Calculated properties

crystal  space group  case  functional  remark  work function [eV]
GdPdAl  -  (10-10) film, about 12 Å thick, with Lu for the outermost Gd  HSE06 hybrid DFT  -  3.2
AuCoO2  R-3m  (11-20) surface, 12.9 Å film  r2SCAN+rVV10  -  4.9
Ni6In2SnSb  P-6m2  (11-20) surface, 6.2 Å film  DFT-LDA  -  4.8
Ag₂Al₂Ba  P4/nmm, no. 129  (100) surface, 9.2 Å thick film  r2SCAN meta-GGA  -  3.3
Al₆Ni₃Pt  P3m1, no. 156  (11-20) surface, 4.1 Å thick film  r2SCAN meta-GGA  -  4.7
HfPt₂ScSr  I-4m2, no. 119  (100) surface, 9.1 Å thick film  r2SCAN+SOC  -  3.4
LaSc₅Zn₄  P4/mmm, no. 123  (110) surface, 9.4 Å thick film  DFT-LDA  -  3.7
AuCa₆Sb₂  -  film, in (10-10) orientation,, ~14 Å thick, indexed on the ordered crystal's axes, outermost Ca replaced by Ba  HSE06 hybrid DFT  doubtful: this k-mesh is coarse for a metal  1.9
GaY₃Zn₂  P4/mmm, no. 123  (110) surface, 9.9 Å thick film  WC  -  2.9
CuGa₃Gd  I4mm, no. 107  (100) surface, 8.2 Å thick film  DFT (PBEsol)  -  4.2
Al₃Cu₂Rh  P4/mmm, no. 123  (110) surface, 10.7 Å thick film  r2SCAN+SOC  -  4.7
Hf₃Mg₃Zr  P6₃/m, no. 176  (0001) surface, 7.4 Å thick film  HSE06 hybrid DFT  -  4.0
rock-salt SY  Fm-3m, no. 225  (001) surface, 10.9 Å thick film  mBEEF  -  2.4
Cu₂Pd₃  P4/mmm, no. 123  (001) surface, 9.0 Å thick film  DFT (PBEsol)  -  5.3
Ti2W3  -  (0001) film, about 9 Å thick ({111} on the underlying cubic axes), with Al for the outermost Ti  v2-sregTM  -  4.6
TaCo2Ni  I-4m2  (100) surface, 9.0 Å film  vdW-DF-cx  -  4.2